Computed values

r2SCAN meta-GGA gives a Ge dangling bond (backed by two Si and one Ge) with added OH near the interface of SiO2 on relaxed Si0.75Ge0.25(001) (0.9 Å into the Si0.75Ge0.25 from interface 1) (remark: one site in one model; shallow levels aren't counted; a lower structure may be missing) a stable charge state across the Si$_{0.75}$Ge$_{0.25}$ band gap of 0.00 e.
r2SCAN+rVV10 gives a surface Ga atom (bonded to 4 N, and to Al of the adsorbate; 1.1 Å below the adsorbate-free surface's top heavy atom) beside reacted AlEt3 (split into C2H5Al (on Ga and N) and 2 × C2H5 (on Ga)) on bare GaN(10$\bar{1}$0) surface (coverage 1.01 per nm²) (remark: other products may be lower) a length of the shortest gallium–nitrogen bond of 1.86 Å, a maximum bond distance r$_{max}$(Ga–N) of 1.96 Å and a Ga–Al bond length to the adsorbate of 2.45 Å.
r2SCAN+rVV10 on rescaled r2SCAN geometries predicts that I at a vacancy trap on the Hf sublattice of HfN (Fm$\bar{3}$m) (remark: not checked against measurements; the lowest interstitial has a host atom off its site, which may take a high barrier to reach; the small cell strains the interstitial, raising its energy) has a log10 of the vacancy-to-host-atom ratio at which half of the iodine is trapped at 100 °C of -97.2, a log10 of the vacancy-to-host-atom ratio at which half of the iodine is trapped at 400 °C of -53.7 and a log10 of the vacancy-to-host-atom ratio at which half of the iodine is trapped at 800 °C of -33.5.
r2SCAN+rVV10 predicts that a 3-atom Fe cluster on Ru(0001), with a full layer of H in fcc hollows (lowest form found, including any reaction with the surface) (remark: this method missed its lab check; it reacts with the surface, and a lower structure may well be missing) has an average adatom–adatom binding energy per atom of the cluster, isolated-adatom reference (positive = attractive) of 0.74 eV, an energy per metal atom referenced to the bulk phase of the metal of 0.84 eV and a cluster binding energy per atom with respect to atoms in vacuum (> 0 if bound) of 4.04 eV.
r2SCAN on r2SCAN+rVV10 geometries gives a C atom (bonded to 3 H and N; C-N 1.45 Å) of intact adsorbed Sn(NMe2)4 on bare cubic TaN(100), distorted (coverage 0.65 per nm²) (remark: the thin slab distorts; the surface is metastable, as it has a lower form; at best metastable, as a reacted form is lower) a C Bader charge (ground state) of 0.36 e.
HSE06-D3(BJ)//r2SCAN+rVV10 gives the ligand transfer F* + SiI(CH3)3 → I* + SiF(CH3)3, which hands I to a top Li atom (originally bonded to 5 F) on LiF(100) surface (1.18 nm² cell) (remark: r2SCAN+rVV10 missed its lab check on barriers; the product has a lower form) an effective activation energy E$_{a}$,eff (largest uphill climb from any state to a later one, desorption included) of 1.71 eV.
DFT (PBEsol) gives the band of the O-H stretch of weakly hydrogen-bonded OH bonded to Ru and Si (one mode per cell) at the reacting site after the step O-H* + Ru(EtCp)(dmpd) → O-Ru(dmpd)* + EtCpH (dmpd = 2,4-dimethylpentadienyl) on α-cristobalite SiO$_{2}$(101) surface with 4.9 single silanol groups per nm² (1.6 nm² cell) (remark: such values missed their lab check in r2SCAN+rVV10; the product may have lower forms) an ω$_{harm}$ of 3461 cm-1.
HSE06 on r2SCAN geometries gives an O atom (bonded to 3 Ga; 3.91 Å from the defect) at an O vacancy (charge +2; the missing O was bonded to 1 In and 2 Ga; nearest metals In at 1.8 Å, Ga at 2.2 Å, Ga at 2.5 Å, In at 3.2 Å and Ga at 3.5 Å) in amorphous In-Ga-Zn oxide (In:Ga:Zn = 1:4:1) (remark: such values missed their lab check; a learned potential made the glass; includes a lasting rearrangement of the glass) a ¹⁷O C_Q of 4.96 MHz.